trigonal Ge3Si2C in P3m1, neutral carbon-on-germanium antisite defect (C_Ge) (next to 3 Ge and 1 Si), 24-site supercell by DFT-PBEsol → density of states N(E) averaged over approximately E_F ± 0.4 eV 0.140 states/eV per atom
tetragonal AlAg5 in P4/mmm, neutral silver-on-aluminum antisite defect (Ag_Al), 24-site supercell by AM05 → density of states N(E) averaged over approximately E_F ± 0.4 eV 0.295 states/eV per atom
cubic TiC, titanium-site cadmium (Cd_Ti), 1 out of 16 by DFT-r2SCAN → lattice parameter a 4.357 Å, doped-site bond distance d_avg, averaged over the 6 nearest neighbours 2.291 Å, change in average atomic volume 2.022 %
tetragonal Ni8PdPtFe2 in P4/mmm, neutral missing nickel atom (v_Ni) (site 3 of 3), vs. pure elements, 48 atoms/cell by MACE-MPA-0 (machine-learned potential) → E_f 1.45 eV
rhombohedral Na2KCs3P3H3 in R3 by DFT-PBEsol → transverse elastic wave velocity in the polycrystal 1.548 km/s, Debye temperature (elastic) 170.1 K
trigonal W3TaSe6Te2 in P3m1, selenium-site phosphorus (P_Se) (site 6 of 6), 1 out of 18 by HSE06+D3(BJ) (remark: doubtful: the cell isn't fully relaxed) → density of states N(E) averaged over approximately E_F ± 0.4 eV 0.262 states/eV per atom
tetragonal Al2PSb in I-42d by TASK → theoretical width of the largest electronic gap close to E_F 1.999 eV, theoretical HOMO-LUMO energy gap ΔE_HL 1.999 eV
rhombohedral Bi2MgTe4 in R-3m by r2SCAN+D3(BJ) → lattice parameter a 4.343 Å, lattice parameter c 41.69 Å
orthorhombic Pb3O4 in Pbam, lead-site iridium (Ir_Pb) (site 1 of 2), 1 out of 12 by DFT-HSE06 (remark: doubtful: it includes the strain energy of another functional's geometry) → substitutional energy 0.44 eV
tetragonal Co8Fe in I4/mmm by DFT-PBEsol → B_0 239 GPa
cubic PdRuAs in F-43m, arsenic-site phosphorus (P_As), 1 out of 16 by DFT-PBEsol → density of states N(E) averaged over approximately E_F ± 0.4 eV 0.484 states/eV per atom
triclinic Al3Ga5P5As3 in P1, neutral missing gallium atom (v_Ga) (site 2 of 5), 32-site supercell by DFT-HSE06 (remark: doubtful: a missing or small moment may come from starting with too little spin, or none) → theoretical HOMO-LUMO energy gap ΔE_HL 0.000 eV, net magnetic moment of the simulation cell (spin only) 0.000 Bohr magnetons, largest on-site spin moment 0.000 Bohr magnetons
orthorhombic Al4As3Sb in I2_12_12_1, neutral missing aluminum atom (v_Al) (next to 2 As and 2 Sb), vs. pure elements, 32 atoms/cell by DFT-HSE06 (remark: doubtful: it includes the strain energy of another functional's geometry) → E_f 3.69 eV
Ga3Al5P4As4 in R3m, neutral P vacancy (site 3 of 4), 48-atom cell by mTASK (remark: doubtful) → net magnetic moment of the simulation cell (spin only) 1 Bohr magnetons
orthorhombic Fe5Sb4 in Imm2 by DFT-r2SCAN → lattice parameter a 4.164 Å, b 10.23 Å, lattice parameter c 7.344 Å, D_calc 8.134 g/cm³, average nearest-neighbor distance 2.566 Å, mean nearest-neighbour (NN) distance of antimony for a coordination number of 7 2.719 Å
Y2Sc3In3N8 in Cmm2, C substituting for N (next to 1 In, 3 Sc and 2 Y), 1 in 16 by DD-r2SCANH (remark: doubtful) → theoretical width of the largest electronic gap close to E_F 1.308 eV
monoclinic GaIn3As4 in Pm, arsenic-site phosphorus (P_As) (site 4 of 4), 1 out of 16 by DFT (LDA) (remark: doubtful: it includes the strain energy of another functional's geometry) → substitutional energy -0.03 eV
orthorhombic SnCa2O4 in Pbam, calcium-site magnesium (Mg_Ca), 1 out of 8 by DFT-r2SCAN → lattice parameter a 5.721 Å, b 9.690 Å, lattice parameter c 3.237 Å, doped-site bond distance d_avg, averaged over the 7 nearest neighbours 2.345 Å, change in average atomic volume -1.551 %
hexagonal CuGe in P6_3/mmc by mBEEF (remark: doubtful: it includes the strain energy of another functional's geometry) → formation energy per atom 0.05 eV atom⁻¹
rhombohedral Sn2Pb2S3Se(10-10) surface in R-3m, 3.6 Å thick film by HISS → theoretical lowest direct band-gap energy E_dir 0.953 eV
trigonal GaIn2Te3 in P-3m1, neutral indium interstitial (In_i), vs. pure elements, 24 atoms/cell by LAK (remark: doubtful: it includes the strain energy of another functional's geometry) → E_f 1.94 eV
tetragonal PtSnO4(110) surface in I4_1md, 4.6 Å thick film by DFT-r2SCAN → theoretical lowest direct band-gap energy E_dir 0.908 eV
triclinic Al2Ga2In3As7 in P1, neutral arsenic-on-aluminum antisite defect (As_Al) (site 1 of 2), vs. pure elements, 28 atoms/cell by DFT-HSE06 (remark: doubtful: it includes the strain energy of another functional's geometry) → E_f 2.74 eV
hexagonal V4GeSiN2 in P-6m2, neutral missing vanadium atom (Va_V) (site 2 of 2), vs. pure elements, 32 atoms/cell by PET-MAD-S 1.6 (machine-learned potential) → E_f 0.85 eV